DFT results

* Au2CoSc3 (P4/mmm, no. 123): DFT (PBEsol) cell length a 3.220 Å, lattice constant c 10.12 Å
* RhIrLa2P2O2 (P-4m2, no. 115): optB88-vdW mean density of states in a window of roughly ±0.4 eV centred on EF 0.454 states/eV per atom
* LiO (P4_2/mnm, no. 136), Vac_O[0] center, 32-atom cell, Li-rich: DFT (PBEsol) defect formation energy -2.13 eV
* GaFe2Mn (Fm-3m, no. 225), (110) surface plane, 7.9 Å film: DFT (LDA) (remark: not the ground state) mean density of states in a window of roughly ±0.2 eV centred on EF 1.361 states/eV per atom, spin polarisation near the Fermi level 11.99 %, largest local spin magnetic moment μ_spin 2.055 Bohr magnetons